Computed values

Task: estimate the PBEsol ΔSCF on r2SCAN+rVV10 geometries result for a surface O atom (bonded to H and Si, and to Mo of the adsorbate; donating an H bond to O; 0.2 Å below the adsorbate-free surface's top heavy atom) beside the adsorbed product of the step O-MoCl4* + iPrOH → O-MoCl3(OiPr)* + HCl (earlier: MoCl5 binds at O-H and loses Cl as HCl) on silanol-terminated SiO₂ (α-cristobalite, (101) face) with 4.9 single ≡Si–OH sites per nm² (surface concentration Γ = 0.61 nm⁻²) (remark: its lab check passed, but had no case like this; the product may have lower forms).
Answer: O 1s binding energy (referenced to the vacuum level of the adsorbate-free surface, calibrated to one measured line) 538.86 eV and oxygen 1s core-electron binding energy shift (ΔCEBE) from the same level in the substrate 0.92 eV

Task: estimate the HSE06 on r2SCAN+rVV10 geometries result for TiO₂ (anatase, 8 f.u. cell, 6 Zr in place of Ti) (single stress-free SQS cell, P1̄) (remark: not checked against measurements).
Answer: computed Eg 4.45 eV

Task: estimate the DD-RSH-CAM result for Sc-site W in Al7 N8 Sc1 [Cm] (chemically ordered alloy).
Answer: emission bandwidth at 300 K for electron capture by a center of charge +2 0.67 eV

Task: estimate the r2SCAN with HSE06 band edges result for interstitial Pd in 3C-SiC [F-43m] (in the growth that favours it most, with chemical potentials relative to the elements of -0.73 eV for Pd) (remark: a lower state may be missing; not checked against measurements).
Answer: formation energy in the +2 charge state with the Fermi level at the valence band maximum 6.89 eV, formation energy in the +1 charge state with the Fermi level at the valence band maximum 7.34 eV, formation energy in the 0 charge state with the Fermi level at the valence band maximum 8.47 eV and formation energy with the Fermi level at midgap 8.45 eV

Q: What does harmonic transition-state theory on rev-vdW-DF2 give for the reaction Mo(N(CH3)2)4* → Mo(CH3NCH2)(N(CH3)2)3* + H* on Mo(110) precovered with 11.4 H per nm² (A = 1.75 nm²) (remark: this method missed its lab check on clean surfaces' barriers; may be too fast, as any rise to the separated fragments isn't counted)?
A: The decadic logarithm of the forward rate coefficient in s⁻¹ at 200 °C is 7.6, the decadic logarithm of the forward rate coefficient in s⁻¹ at 300 °C is 8.3, the decadic logarithm of the forward rate coefficient in s⁻¹ at 400 °C is 8.9 and the base-10 logarithm of the reaction probability per incident gas molecule at 300 °C, if not blocked by the layer is 0.0.

Task: estimate the DFT-HSE06 result for O-site N complexed with O-site N in monoclinic HfO₂ [P2₁/c] (charge -1, spin 1/2, on the O site with 4 Hf at a mean 2.20 Å and the O site with 4 Hf at a mean 2.20 Å, about Ci symmetry, nucleus: N with 4 Hf at 2.11 to 2.25 Å, part of the defect and with the most spin, mean of 2 alike) (remark: this charge is never the stable one).
Answer: ¹⁴N Fermi contact hyperfine constant 19.0 MHz, b(¹⁴N) in A∥ = a + 2b 20.6 MHz, e²Qq/h (¹⁴N) 3.69 MHz, asymmetry of the EFG tensor 0.15, Voronoi spin population of the atom 0.427 electrons and integrated s spin density inside the atomic PAW sphere 0.012 electrons

Q: What does DFT-HSE06 give for H_i in a-In-Ga-Zn-O (In:Ga:Zn = 3:1:2) (model 7 (168 atoms/cell), Fermi level at EC, reservoir ½H₂) (remark: a learned potential made the glass; not checked against measurements)?
A: The formation energy at the most stable site in charge state +1 is -1.31 eV and the formation energy of the charge -1 defect at its most stable site, with only hydrides counted in the -1 state is 0.48 eV.

Task: estimate the optB88-vdW//rev-vdW-DF2 result for c-C5H5(a) + O(a) → c-[CCHCHCHCH](a) + OH(a) on Ir(211) (remark: not checked against measurements).
Answer: energy change of the surface reaction, each species adsorbed on its own 0.52 eV

Task: estimate the LAK with a full core hole on r2SCAN geometries result for an O atom (neighbours Zn at 1.97 Å (which has 5 O), In at 2.06 Å (5 O), In at 2.06 Å (5 O)) in low-density a-InGaZnO₄ (ρ = 5.24 g/cm³) (pristine, quenched model 2, 1 eV broadening, energies calibrated against the measured ZnO peak) (remark: not checked against measurements; a learned potential made the glass).
Answer: O K-edge XANES peak height (absolute cross section, peak 1 of 3) 0.81 Mb, cross section at the 2nd of 3 maxima in the O K-edge NEXAFS 0.59 Mb and O K-edge XAS peak height (absolute cross section, 3rd of 3 peaks) 0.37 Mb

Task: estimate the ωB97M-V/SMD//B3LYP-D4 result for H₃PO₄-facilitated water attack on cluster-modeled SiBN (Si(OH)₃-NHBH₂) with Si-N bond rupture in an aqueous medium (3 additional explicit water molecules, 1 M etchant, direct pathway without adduct formation) (remark: this method missed its lab check).
Answer: free energy of the pre-reaction complex with respect to the isolated reactants at 25 °C 27.3 kJ/mol, ΔG(separated reactants → TS, 25 °C) for concerted Si–O formation and Si–N cleavage 93.0 kJ/mol and relative Gibbs energy of the post-reaction complex (25 °C, separated reactants as zero) -16.0 kJ/mol

Q: What does harmonic transition-state theory on optB88-vdW//rev-vdW-DF2 give for the reaction Ru(Me-amd)2(CO)* → Ru(Me-amd)(CO)* + Me-amd* on Ru(10-15) (Me-amd: N,N'-dimethylacetamidinate) (remark: the same calculation in rev-vdW-DF2 missed its lab check on barriers; the barrier may be too low, as DFT didn't follow the whole path)?
A: The decadic logarithm of the forward rate coefficient in s⁻¹ at 200 °C is 12.6, the decadic logarithm of the forward rate coefficient in s⁻¹ at 300 °C is 12.7, the decadic logarithm of the forward rate coefficient in s⁻¹ at 400 °C is 12.7 and the log10 of the reverse reaction rate per site in s⁻¹ at unit coverages and 300 °C is 6.3.

Q: What does r2SCAN-D4//ωB97X-D3(BJ) give for gaseous TiCl3(NC4H8) (name: trichloro(pyrrolidino)titanium) (remark: not checked against measurements; the ion is at best metastable)?
A: The IE_ad is 8.20 eV.

Q: What does HSE06 on r2SCAN geometries give for an O vacancy (charge +1; the missing O was bonded to 2 Ga; nearest metals Ga at 1.9 Å, Ga at 2.4 Å, Zn at 2.7 Å, Ga at 2.9 Å and Zn at 3.0 Å) in a-In–Ga–Zn–O with cation ratio In:Ga:Zn = 1:4:1 (remark: not checked against measurements; a learned potential made the glass; this form is never the stable one in HSE06)?
A: The square root of the second central moment of the full EPR spectrum due to In, Ga and H hyperfine interactions is 100.3 mT, the RMS field spread σB of the whole In, Ga and H EPR hyperfine pattern about its center of gravity (largest single-nucleus contribution excluded) is 15.6 mT and the fractional spin participation ratio in a supercell of approximately 170 atoms is 0.028.

Q: What does transition-state theory on rev-vdW-DF2//r2SCAN+rVV10 give for the reaction N-H* + BCl3 → N-BCl2* + HCl on NH₂/OH/NH-terminated amorphous Si₂N₂O (1.7, 3.4 and 3.4 groups/nm², respectively) (A = 1.18 nm², P = 10 Pa) (remark: this method missed its lab check on sticking probabilities; includes a surface proton's move; its edge-sharing tetrahedra may be unusually reactive; one patch of a glass that a learned potential made; the slab has a lower form; with estimated vibrations)?
A: The activation energy for reaction out of the adsorbed state from the Arrhenius equation at 250 °C is 0.64 eV and the log10(k/s⁻¹) from the adsorbed state at 250 °C is 7.1.

Q: What does DFT-PBEsol give for orthorhombic Pca2₁ Hf₀.₅Zr₀.₅O₂ (ε = +2% (biaxial), (001) film, Hf₁₆Zr₁₆O₆₄ SQS supercell, uniform P reversal, oxygen moving across the cation planes via a Pbcm structure) (remark: not checked against measurements)?
A: The ferroelectric switching barrier is 155.6 meV per formula unit and the half the switched polarization along c is 69.8 μC cm⁻².

Q: What does ωB97M-V//r2SCAN+rVV10 give for HCOOH adsorbed on Si0.5Ge0.5(100)-(2×1), with one H on each dimer atom (coverage 0.82 per nm², intact) (remark: not checked against measurements; one random arrangement of the alloy; at best metastable, as a reacted form is lower in r2SCAN+rVV10)?
A: The adsorption energy (negative if bound) is -0.37 eV.

Task: estimate the DD-PBE0 on r2SCAN+rVV10 geometries result for TiO₂:Al,H (rutile, 1 Al_Ti + 1 H_i in 8 f.u.) (most energetically favorable configuration examined, (110) film with -2% biaxial misfit strain, symmetry P1) (remark: not checked against measurements).
Answer: computed Eg 3.67 eV

Task: estimate the HSE06 on r2SCAN geometries result for an O vacancy holding one H (charge 0; as H on metal; the missing O was bonded to 2 In and 1 Zn; nearest metals Zn at 1.8 Å, In at 2.1 Å, In at 2.3 Å, In at 3.4 Å and Zn at 3.4 Å) in a-In–Ga–Zn–O with cation ratio In:Ga:Zn = 2:1:3 (remark: not checked against measurements; a learned potential made the glass; it may ionize in a larger cell; this form is never the stable one in HSE06).
Answer: square root of the second central moment of the full EPR spectrum due to In, Ga and H hyperfine interactions 253.2 mT, RMS field spread σB of the whole In, Ga and H EPR hyperfine pattern about its center of gravity (largest single-nucleus contribution excluded) 177.6 mT and fractional spin participation ratio in a supercell of approximately 160 atoms 0.059

Task: estimate the B3LYP-D4/C-PCM with no outer waters result for the [Co(CH₄N₂S)(H₂O)₅]²⁺ complex in water (octahedral, quartet, ligand bound by 1 S; ligand, in any protonation state: thiourea).
Answer: largest harmonic wavenumber 3828 cm-1

Q: What does RPBE give for the θ-CuAl₂ (5̄ 3̄ 4)/(3̄ 2 1) asymmetric 31° grain boundary doped with interstitial carbon (MLFF-screened site, rank 68 out of 95 counting from the most stable, areal solute concentration 0.91 atoms/nm²) (remark: not checked against measurements; it moved off that site as it relaxed)?
A: The segregation energy with the solute's ground-state site in bulk CuAl₂ taken as zero (negative when bound) is -0.12 eV.

Task: estimate the PBEsol on r2SCAN geometries result for the inclusion of four cubically stacked layers on (0001) in CdSe [P63mc] (both faces together) (remark: not checked against measurements).
Answer: fault energy per unit area -6.1 mJ/m²

Task: estimate the harmonic transition-state theory on rev-vdW-DF2 result for the reaction RuF4* → RuF3* + F* on Al-terminated RuAl(100) precovered with 5.6 CH3 per nm² (A = 1.07 nm²) (remark: this method missed its lab check on clean surfaces' barriers; the layer rearranges into a higher form than its reference, and a lower one may exist).
Answer: decadic logarithm of the forward rate coefficient in s⁻¹ at 200 °C 6.2, decadic logarithm of the forward rate coefficient in s⁻¹ at 300 °C 7.4, decadic logarithm of the forward rate coefficient in s⁻¹ at 400 °C 8.4 and log10 of the reverse reaction rate per site in s⁻¹ at unit coverages and 300 °C -3.9

Q: What does r2SCAN+rVV10 give for SiMe3(OH) adsorbed on bare CoSi2(111), ending in a Si-Co-Si trilayer (intact molecule, surface coverage 0.91 nm^-2)?
A: The net QTAIM charge of the adsorbate is -0.07 e and the change in surface work function due to the adsorbate is -1.39 eV.

Q: What does rev-vdW-DF2 give for the reaction SiH2SiH2* → 2 SiH2* on Ni-terminated δ-Ni2Si(100) (axes b < a < c)?
A: The transition-state Si–Si bond length for the bond being broken is 2.90 Å, the abs(ν_imag) at the TS, rigid slab is 70 cm-1, the Bader charge on the adsorbate in the transition state (net) is 0.52 e and the ZPE correction to the forward barrier is -0.03 eV.